Simulation summary

formula, symmetry, system, theory, remark, result
Ag2Se (silver(I) selenide), "I4/m, No. 87", "light: 450, lifetime: 1, gap: own, bands: semilocal, shift: 0.9", a device simulation on DFT inputs, with an input set by hand, laser power converter efficiency at a wavelength of 450 nm 0.90 %; open-circuit voltage under 450 nm laser illumination 1.89 V; short-circuit current density Jsc normalized to laser irradiance at 450 nm 10 mA/W; J–V curve fill factor at a laser wavelength of 450 nm 51 %
K2Pb2O3, I213, "light: 450, lifetime: 1, gap: HSE06, bands: semilocal", "a photovoltaic cell's simulation (drift-diffusion, with HSE06's gap and AMSET on r²SCAN's bands)", -, laser power converter efficiency at a wavelength of 450 nm 39.6 %; open-circuit voltage under 450 nm laser illumination 1.30 V; short-circuit current density Jsc normalized to laser irradiance at 450 nm 353 mA/W; J–V curve fill factor at a laser wavelength of 450 nm 86 %
LiZn2AlTe4, "I-42m, No. 121", "light: 450, lifetime: 1, gap: HSE06, bands: semilocal", "a photovoltaic cell's simulation (drift-diffusion, with HSE06's gap and AMSET on r²SCAN's bands)", -, laser power converter efficiency at a wavelength of 450 nm 59.5 %; open-circuit voltage under 450 nm laser illumination 1.92 V; short-circuit current density Jsc normalized to laser irradiance at 450 nm 359 mA/W; J–V curve fill factor at a laser wavelength of 450 nm 86 %
massicot (lead monoxide), -, "light: 450, lifetime: 1, gap: G0W0, bands: semilocal", "a photovoltaic cell's simulation (drift-diffusion, with G0W0's gap and AMSET on r²SCAN's bands)", -, laser power converter efficiency at a wavelength of 450 nm 0.00 %